1. ordered Ge0.75Sn0.25Te (R-3m, no. 166): MACE-MPA-0 (machine-learned potential) formation energy -0.15 eV/atom
2. AlSi3C3N (Pm, no. 6): PET-OMat-S (machine-learned potential) formation energy -0.51 eV/atom
3. Zn3CdSSe2Te (Cm, no. 8): r²SCAN formation energy -0.76 eV/atom
4. ScZrZn2 (P4/mmm, no. 123): PBEsol formation energy -0.33 eV/atom
5. AlMoSiN (P6_3mc, no. 186): MS2 (remark: doubtful: it includes the strain energy of another functional's geometry) formation energy 0.03 eV/atom
6. NaLuPoTe (P3m1), 3 + 3 superlattice: r2SCAN+D3(BJ)-ATM+SOC formation energy -1.30 eV/atom
7. TiSn3S5Se3 (P3m1, no. 156): r2SCAN+rVV10 formation energy -0.75 eV/atom
8. ordered Ta0.5Nb0.5As (Pc, no. 7): PET-OMAD-S (machine-learned potential) formation energy -0.67 eV/atom
9. TiCu2Ga (F-43m, no. 216): WC formation energy -0.22 eV/atom
10. BaCuIn3 (Pm-3m): r²SCAN formation energy -0.21 eV/atom
11. Sc2Ru3Sn (P-3m1, no. 164): RPA@r2SCAN formation energy -0.55 eV/atom
12. CaLa2TiO6 (R3): SevenNet-l3i5 (machine-learned potential) formation energy -3.28 eV/atom